DFT results

With SOGGA, we obtain for La6GeSe5 [C2/m] a density of states within about 0.4 eV of the Fermi level of 0.515 states/eV per atom.
Calculations on La₂IrPd₃Ga₄ [P4̄m2] with DFT-HSE06 yield a density of states within about 0.4 eV of the Fermi level of 0.522 states/eV per atom.
Calculations on PdNi3GeSi [P3m1] with DFT-PBEsol yield a density of states within about 0.4 eV of the Fermi level of 0.509 states/eV per atom.
With r2SCAN+SOC, we obtain for Au₈In₃ [C2/m] a density of states within about 0.4 eV of the Fermi level of 0.260 states/eV per atom.
Calculations on Nb₆WIr [Amm2] with HISS yield a density of states within about 0.4 eV of the Fermi level of 0.539 states/eV per atom.
With HSEsol, we obtain for Cl substituting for Se in Zr3Ti3CoSe2 [P-62m] (25% Cl) a density of states within about 0.4 eV of the Fermi level of 0.477 states/eV per atom.
With TM, we obtain for manganese replacing aluminum (Mn_{Al}) in TiCu₂Al [Fm3̄m] (site fraction 1/8) a density of states within about 0.4 eV of the Fermi level of 0.461 states/eV per atom, a spin polarisation near the Fermi level of -14.95 %, a net spin moment of the cell of 4.085 μB and a largest spin moment on one atom of 3.585 μB.
With PBEsol+D3(BJ), we obtain for ZnBa₂CuO₄ [P4/mmm] a density of states within about 0.4 eV of the Fermi level of 0.101 states/eV per atom.
Calculations on Cu₂HgGeSe₂Te₂ [C2] with DFT (LDA) yield a density of states within about 0.4 eV of the Fermi level of 0.158 states/eV per atom.
With DFT-HSE06, we obtain for titanium replacing zirconium (Ti_{Zr}) in Zr₂IrCo [P4/mmm] (site fraction 1/16) (remark: not the ground state) a density of states within about 0.4 eV of the Fermi level of 0.393 states/eV per atom, a spin polarisation near the Fermi level of 45.12 %, a net spin moment of the cell of 14.99 μB and a largest spin moment on one atom of 1.897 μB.
Calculations on Ti2Ru4Ni2Al3Si [I4mm] with DFT-PBEsol yield a density of states within about 0.4 eV of the Fermi level of 0.374 states/eV per atom and an energy of mixing from TiRu2NiAl2 and TiRu2NiSi2 in the P4mm structure of -20.42 meV/atom.
With mBEEF, we obtain for a neutral germanium vacancy defect (Vac_{Ge}) (4-fold site) in Sr₂Ni₄AlGe₃ [P4̄m2] (30 atoms per supercell) a density of states within about 0.4 eV of the Fermi level of 0.642 states/eV per atom.
Calculations on a neutral aluminum vacancy defect (Vac_{Al}) in ScAu₂Al [Fm3̄m] (32 atoms per supercell) with DFT-HSE06 yield a density of states within about 0.4 eV of the Fermi level of 0.372 states/eV per atom.
Calculations on ordered BaMnAl₀.₅In₂.₅ [I4/mmm] with DFT-HSE06 (remark: not the ground state) yield a density of states within about 0.4 eV of the Fermi level of 0.469 states/eV per atom, a spin polarisation near the Fermi level of -2.81 % and a largest spin moment on one atom of 3.195 μB.
Calculations on a neutral indium-on-arsenic antisite (In_{As}) in ordered InP₀.₅As₀.₅ [P3m1] (36 atoms per supercell) with DFT-HSE06 yield a density of states within about 0.4 eV of the Fermi level of 0.231 states/eV per atom.
Calculations on ScNi2In [Fm-3m] with AM05 yield a density of states within about 0.4 eV of the Fermi level of 0.671 states/eV per atom.
Calculations on As substituting for S (next to 3 Sn) in ZrSn3S4Se4 [C2/m] (25% As) with DFT-PBEsol yield a density of states within about 0.4 eV of the Fermi level of 0.343 states/eV per atom.
With DFT (LDA), we obtain for RuBC [Amm2] a density of states within about 0.4 eV of the Fermi level of 0.581 states/eV per atom.
Calculations on platinum replacing gold (Pt_{Au}) in Pd₅Au₂Cu [I4/mmm] (25% Pt doping) with DFT-r2SCAN (remark: doubtful: the k-mesh, or the interpolation on it, may be too coarse) yield a density of states within about 0.4 eV of the Fermi level of 1.024 states/eV per atom.
With r2SCAN+D3(BJ), we obtain for a neutral copper self-interstitial (Cuᵢ) in Cu₂Te [C2/m] (24 atoms per supercell) a density of states within about 0.4 eV of the Fermi level of 0.220 states/eV per atom.
Calculations on Ir₂Si [Pnma] with OFR2 yield a density of states within about 0.4 eV of the Fermi level of 0.483 states/eV per atom.
With DFT-HSE06, we obtain for iron replacing ruthenium (Fe_{Ru}) (site 2 of 2) in Ru₂Si [Pnma] (site fraction 1/16) a density of states within about 0.4 eV of the Fermi level of 0.461 states/eV per atom, a spin polarisation near the Fermi level of 0.44 %, a net spin moment of the cell of 2.47 μB and a largest spin moment on one atom of 3.058 μB.
With DFT-PBEsol, we obtain for a neutral zinc-on-aluminum antisite (Zn_{Al}) in Y₂ZnAl [Fm3̄m] (32 atoms per supercell) a density of states within about 0.4 eV of the Fermi level of 0.702 states/eV per atom.
Calculations on Sc₄InC₂S [P6̄m2] with DFT (LDA) yield a density of states within about 0.4 eV of the Fermi level of 0.377 states/eV per atom.
Calculations on a Bi atom occupying an Al lattice site (6-fold site) in delta-Al3Ni2 [P-3m1, #164] (on 1 of 18 sublattice sites) with DFT-r2SCAN yield a density of states within about 0.4 eV of the Fermi level of 0.251 states/eV per atom.
With DFT-r2SCAN, we obtain for a neutral Se-on-C antisite in Hf4AlC2Se [P-6m2] (32-atom cell) a density of states within about 0.4 eV of the Fermi level of 0.258 states/eV per atom.
Calculations on niobium replacing titanium (Nb_{Ti}) in ordered Zr₀.₅Ti₀.₅B₂ [P6/mmm] (11.1% Nb doping) with DFT-PBEsol yield a density of states within about 0.4 eV of the Fermi level of 0.143 states/eV per atom.
With DFT-r2SCAN, we obtain for antimony replacing tin (Sb_{Sn}) (site 1 of 2) in GdRu₄Sn₆ [I4̄2m] (8.33% Sb doping) a density of states within about 0.4 eV of the Fermi level of 0.460 states/eV per atom, a spin polarisation near the Fermi level of -1.57 %, a net spin moment of the cell of 14.19 μB and a largest spin moment on one atom of 6.819 μB.
Calculations on a neutral phosphorus-on-gold antisite (P_{Au}) (4-fold site) in Au₄GeP₁₀ [R3m] (30 atoms per supercell) with TM yield a density of states within about 0.4 eV of the Fermi level of 0.261 states/eV per atom.
Calculations on Y₃Ru₃Zn₈ [C2/m] with optB88-vdW yield a density of states within about 0.4 eV of the Fermi level of 0.620 states/eV per atom.
With DFT-HSE06, we obtain for Ge substituting for Si (next to 4 Mo, 1 Si and 4 Ti) in Ti2Mo3Si4 [P21/c] (1 in 16) a density of states within about 0.4 eV of the Fermi level of 0.495 states/eV per atom.
Calculations on silicon replacing aluminum (Si_{Al}) (next to 12 Al) in NiAl₇ [Fm3̄m] (site fraction 1/28) with DFT-HSE06 yield a density of states within about 0.4 eV of the Fermi level of 0.344 states/eV per atom.